Computed values

Q: What does r2SCAN+rVV10 give for ordered Cs0.5Rb1.5KAs (P3m1, #156)?
A: The effective mass of electrons in the (001) plane is 0.19 m_e and the c-axis electron effective mass is 0.16 m_e.

Q: What does DFT (r2SCAN) give for PaPuS3 (Pnma)?
A: The spontaneous magnetization is 0.72 T and the spin polarisation P(E_F) is 81 %.

Q: What does DFT (r2SCAN) give for Hf2ZrTaN (P4/mmm, #123)?
A: The ħω_p (intraband, unscreened) is 4.56 eV, the smallest principal Drude plasma energy ħω_p is 4.46 eV, the lowest plasmon energy is 19.50 eV, the −ε_1/ε_2 at 633 nm is 0.06, the solar absorptance of an opaque sample is 43 % and the light transmittance τ_v of a 10 nm layer is 24 %.

Task: estimate the r2SCAN+U result for Rb2TlVOF5 (I4mm).
Answer: spontaneous magnetization 0.063 T

Q: What does hybrid DFT (HSE06) give for Ag7ZnF12 (R-3, #148)?
A: The calculated band gap E_g is 0.00 eV.

Task: estimate the DFT (r2SCAN) result for Ca3PdIn3Sn2 (P-62m, #189).
Answer: plasma frequency 3.32 eV, square root of the mean-square Fermi velocity 6.29 ×10⁵ m/s, resistivity–mean free path product (ρλ) 30.2 ×10⁻¹⁶ Ω m², ω_p,min 3.31 eV, Drude plasma energy (maximum over directions) 3.34 eV and electrical resistivity times electron mean free path (ρ·λ) for transport along the best axis 27.5 ×10⁻¹⁶ Ω m²

Task: estimate the DFT (r2SCAN) result for Fe4Co4Ni5 (I4/m).
Answer: modulus of rigidity (G) 83.8 GPa, Young's modulus E 221 GPa, Poisson coefficient 0.32, crystallographic density D_x 8.72 g cm⁻³, bulk modulus B 202 GPa and universal anisotropy index A^U 1.8

Task: estimate the DFT (r2SCAN) result for CaIr2Zn4 (I4/mmm, #139).
Answer: ρ × λ (worst axis) 14.2 ×10⁻¹⁶ Ω m²

Task: estimate the DFT (r2SCAN) result for ordered Hg0.5Zn0.5S2C2N2 (I-4, #82).
Answer: calculated smallest valence-to-conduction band separation at the same k-point 3.10 eV and calculated band gap with SOC 2.86 eV

Q: What does DFT (r2SCAN) give for Ca2LaGeS4Cl3 (Cmc21, #36)?
A: The ΔE(VB1–VB2) is 0.03 eV.

Q: What does r2SCAN+rVV10 shifted to the HSE06 gap give for Gd3BiO4I4 (Amm2, #38)?
A: The long-wavelength limit of the optical refractive index n_∞ is 2.26, the electronic part of the relative permittivity (ε_el) is 5.12, the n(589 nm) is 2.35, the long-wavelength Δn is 0.132, the birefringence at 589 nm is 0.153 and the Abbe value is 20.

Task: estimate the DFT (r2SCAN) result for Ni3Ir2Zn2 (C2/m, #12) (remark: metallic, and in good metals electrons carry most of the heat).
Answer: Pugh ratio (K/G) 2.56, speed of longitudinal sound waves 4.83 km/s, transverse sound velocity 2.45 km/s, average acoustic velocity 2.74 km/s, Debye temp. 353 K and minimum lattice contribution to the thermal conductivity 1.0 W/(m K)